Pd$_5$AgP (P4/mmm), (112) facet by r2SCAN → surface energy σ 1.30 J/m^2
Mg$_2$AgGa$_3$ (Pmm2), (010) facet by r2SCAN → surface energy σ 0.74 J/m^2
PtSi$_{15}$B$_8$P$_8$ (C2), (021) facet by r2SCAN → surface energy σ 1.54 J/m^2
AgMgGaTe$_3$ (Cm), (100) facet by r2SCAN (remark: may be polar) → surface energy σ 0.36 J/m^2
CaLa$_2$C (P-3m1), (10-13) facet by r2SCAN → surface energy σ 0.60 J/m^2
Ca$_4$Ni$_2$CuC$_5$ (C2/m), (001) facet, spin polarization neglected by r2SCAN → surface energy σ 0.91 J/m^2
V$_2$WRe (Fm-3m), (211) facet by r2SCAN → surface energy σ 3.65 J/m^2
CuC$_6$O$_4$N$_6$H$_4$ (P2$_1$/c), (021) facet by r2SCAN+rVV10 → surface energy σ 0.23 J/m^2
Hg$_2$InBi$_5$ (Cm), (010) facet by r2SCAN+rVV10 → surface energy σ 0.40 J/m^2
CuAlSeS (Cc), (11-1) facet by r2SCAN → surface energy σ 0.52 J/m^2
Ca$_2$Ta$_2$O$_7$ (Imma), (110) facet by r2SCAN (remark: may be polar) → surface energy σ 1.35 J/m^2
FeCo (Fd-3m), (110) surface by r2SCAN → surface energy σ 2.55 J/m^2
Pb7HfSn8Te16 (P1), (11-1) surface by r2SCAN → surface energy σ 0.17 J/m^2
CaNbO$_4$ (P-1), (221) facet by r2SCAN → surface energy σ 0.75 J/m^2
V4InGaC2 (P-6m2), (0001) surface by r2SCAN → surface energy σ 1.63 J/m^2
ScCo (Pm-3m), (211) facet by r2SCAN → surface energy σ 2.12 J/m^2
Zr$_7$TaC$_8$ (Fm-3m), (100) facet by r2SCAN → surface energy σ 1.68 J/m^2
Zr$_3$NiB$_3$ (Cmcm), (010) facet, spin polarization neglected by r2SCAN → surface energy σ 2.15 J/m^2
CaLaAlO4 (I4mm), (101) surface by r2SCAN → surface energy σ 1.47 J/m^2
ZrNbNi6 (P-6m2), (30-31) surface, no spin by r2SCAN → surface energy σ 2.44 J/m^2
Ca$_3$Ir$_4$Ge$_4$ (I-43m), (100) facet, alt. termination by PBEsol → surface energy σ 1.50 J/m^2
WAlSi (P3$_2$12), (2-1-11) facet by r2SCAN → surface energy σ 2.20 J/m^2
NaPaO$_3$ (Pm-3m), (100) facet by r2SCAN+rVV10 → surface energy σ 0.89 J/m^2
Na$_8$Tl$_7$Ni$_8$(BF$_4$)F$_{44}$ (P1), (-111) facet by r2SCAN → surface energy σ 0.41 J/m^2